## wurtzite AlN with 8.33% Yb on the cation sublattice, fully relaxed Al₄₄Yb₄N₄₈ supercell, one special quasi-random structure
hybrid DFT (HSE06) results
clamped static relative permittivity perpendicular to the c axis: 8.17
c-axis static dielectric constant, strain-clamped: 10.01

## wurtzite AlN with Ca on 8.33% of the cation sites and Si on 8.33% of the cation sites, stress-free, one quasi-random Al40Ca4Si4N48 cell
r2SCAN+rVV10 results
clamped static relative permittivity perpendicular to the c axis: 8.39
c-axis static dielectric constant, strain-clamped: 9.95

## wurtzite GaN with 2.08% of the anions replaced by As, no applied stress or strain, modeled with a Ga₄₈N₄₇As cell
DFT (LDA) results
remark: not checked against measurements
clamped static relative permittivity perpendicular to the c axis: 9.97
c-axis static dielectric constant, strain-clamped: 11.03

## wurtzite GaN with Si on 18.8% of the cation sites and compensating vacancies on 6.25% of the cation sites, stress-free, one quasi-random Ga36Si9N48 cell
r2SCAN+rVV10 results
remark: not checked against measurements
clamped static relative permittivity perpendicular to the c axis: 9.41
c-axis static dielectric constant, strain-clamped: 10.49

## wz-Al₀.₇₅Sc₀.₂₅N with Si and compensating vacancies on 6.25% and 2.08% of the cation lattice sites, respectively, (0001) growth plane, +1% biaxial strain, disorder represented by a single quasi-random Al₃₂Sc₁₂Si₃N₄₈ supercell
r2SCAN+rVV10 results
remark: not checked against measurements
clamped static relative permittivity perpendicular to the c axis: 9.41
c-axis static dielectric constant, strain-clamped: 12.83

## AlN (wurtzite), Mg content 8.33% and Ti content 8.33% of cation sites, (0001) growth plane, -2% biaxial strain, disorder represented by a single quasi-random Al₄₀Mg₄Ti₄N₄₈ supercell
DFT (LDA) results
remark: not checked against measurements
clamped static relative permittivity perpendicular to the c axis: 8.66
c-axis static dielectric constant, strain-clamped: 10.80

## GaN (wurtzite), Mg content 16.7% and Ti content 16.7% of cation sites, (0001) growth plane, -2% biaxial strain, disorder represented by a single quasi-random Ga₃₂Mg₈Ti₈N₄₈ supercell
DFT (LDA) results
remark: not checked against measurements
clamped static relative permittivity perpendicular to the c axis: 10.78
c-axis static dielectric constant, strain-clamped: 12.33

## wz-Al₀.₆₇Sc₀.₃₃N with Si and compensating vacancies on 18.8% and 6.25% of the cation lattice sites, respectively, fully relaxed Al₂₀Sc₁₆Si₉N₄₈ supercell, one special quasi-random structure
r2SCAN+rVV10 results
clamped static relative permittivity perpendicular to the c axis: 10.00
c-axis static dielectric constant, strain-clamped: 14.95

## wurtzite AlN with 8.33% of the anions replaced by P, no applied stress or strain, modeled with an Al₄₈P₄N₄₄ cell
DFT-PBEsol results
clamped static relative permittivity perpendicular to the c axis: 9.02
c-axis static dielectric constant, strain-clamped: 11.45

## wurtzite Al0.75Sc0.25N with Zr on 6.25% of the cation sites and compensating vacancies on 2.08% of the cation sites, (0001) film at -2% biaxial strain, one quasi-random Al32Sc12Zr3N48 cell
DFT (r2SCAN) results
remark: not checked against measurements
clamped static relative permittivity perpendicular to the c axis: 9.49
c-axis static dielectric constant, strain-clamped: 13.81

## GaN (wurtzite), Ca content 25% and Hf content 25% of cation sites, fully relaxed Ga₂₄Ca₁₂Hf₁₂N₄₈ supercell, one special quasi-random structure
r2SCAN+rVV10 results
remark: not checked against measurements
clamped static relative permittivity perpendicular to the c axis: 11.09
c-axis static dielectric constant, strain-clamped: 13.76

## wurtzite AlN with 33.3% La on the cation sublattice, (0001) growth plane, -2% biaxial strain, disorder represented by a single quasi-random Al₃₂La₁₆N₄₈ supercell
DFT (r2SCAN) results
remark: not checked against measurements
clamped static relative permittivity perpendicular to the c axis: 15.64
c-axis static dielectric constant, strain-clamped: 17.81

## AlN (wurtzite), Zn content 8.33% and Zr content 8.33% of cation sites, (0001) growth plane, +3% biaxial strain, disorder represented by a single quasi-random Al₄₀Zn₄Zr₄N₄₈ supercell
DFT-PBEsol results
remark: not checked against measurements
clamped static relative permittivity perpendicular to the c axis: 9.99
c-axis static dielectric constant, strain-clamped: 13.92

## wurtzite Al₀.₆₇Sc₀.₃₃N with 8.33% Ga on the cation sublattice, (0001) growth plane, +2% biaxial strain, disorder represented by a single quasi-random Al₂₈Sc₁₆Ga₄N₄₈ supercell
r2SCAN+rVV10 results
remark: not checked against measurements
clamped static relative permittivity perpendicular to the c axis: 9.90
c-axis static dielectric constant, strain-clamped: 15.13

## wurtzite GaN with 16.7% Gd on the cation sublattice, (0001) growth plane, +1% biaxial strain, disorder represented by a single quasi-random Ga₄₀Gd₈N₄₈ supercell
DFT (r2SCAN) results
remark: not checked against measurements
clamped static relative permittivity perpendicular to the c axis: 11.19
c-axis static dielectric constant, strain-clamped: 13.09

## GaN (wurtzite), Ca content 16.7% and Hf content 16.7% of cation sites, (0001) growth plane, 0% biaxial strain, disorder represented by a single quasi-random Ga₃₂Ca₈Hf₈N₄₈ supercell
DFT-PBEsol results
remark: not checked against measurements
clamped static relative permittivity perpendicular to the c axis: 11.68
c-axis static dielectric constant, strain-clamped: 14.26

## AlN (wurtzite), Sr content 8.33% and Sn content 8.33% of cation sites, fully relaxed Al₄₀Sr₄Sn₄N₄₈ supercell, one special quasi-random structure
DFT (r2SCAN) results
clamped static relative permittivity perpendicular to the c axis: 8.93
c-axis static dielectric constant, strain-clamped: 11.10

## ZnO (wurtzite), Li content 8.33% and B content 8.33% of cation sites, fully relaxed Zn₄₀Li₄B₄O₄₈ supercell, one special quasi-random structure
DFT (r2SCAN) results
remark: not checked against measurements
clamped static relative permittivity perpendicular to the c axis: 9.52
c-axis static dielectric constant, strain-clamped: 9.65

## wurtzite ZnO with 8.33% Ca on the cation sublattice, (0001) growth plane, +2% biaxial strain, disorder represented by a single quasi-random Zn₄₄Ca₄O₄₈ supercell
DFT-PBEsol results
remark: not checked against measurements
clamped static relative permittivity perpendicular to the c axis: 10.02
c-axis static dielectric constant, strain-clamped: 11.50

## wurtzite Al₀.₆₇Sc₀.₃₃N doped with Mg on 18.8% of cation sites and charge-compensated by vacancies on 6.25% of the N sites, fully relaxed Al₂₃Sc₁₆Mg₉N₄₅ supercell, one special quasi-random structure
hybrid DFT (HSE06) results
clamped static relative permittivity perpendicular to the c axis: 9.13
c-axis static dielectric constant, strain-clamped: 16.63

## wurtzite Ga₀.₇₅Sc₀.₂₅N with 2.08% B on the cation sublattice, fully relaxed Ga₃₅Sc₁₂BN₄₈ supercell, one special quasi-random structure
DFT (r2SCAN) results
remark: not checked against measurements
clamped static relative permittivity perpendicular to the c axis: 10.59
c-axis static dielectric constant, strain-clamped: 12.82

## wurtzite GaN with La on 33.3% of the cation sites, (0001) film at +1% biaxial strain, one quasi-random Ga32La16N48 cell
DFT (r2SCAN) results
remark: not checked against measurements
clamped static relative permittivity perpendicular to the c axis: 17.26
c-axis static dielectric constant, strain-clamped: 21.65

## wurtzite ZnO with Mg on 50% of the cation sites, (0001) film at +3% biaxial strain, one quasi-random Zn24Mg24O48 cell
DFT (r2SCAN) results
remark: not checked against measurements
clamped static relative permittivity perpendicular to the c axis: 7.10
c-axis static dielectric constant, strain-clamped: 9.38

## AlN (wurtzite), Zn content 16.7% and Ti content 16.7% of cation sites, (0001) growth plane, +3% biaxial strain, disorder represented by a single quasi-random Al₃₂Zn₈Ti₈N₄₈ supercell
r2SCAN+rVV10 results
remark: not checked against measurements
clamped static relative permittivity perpendicular to the c axis: 10.60
c-axis static dielectric constant, strain-clamped: 14.11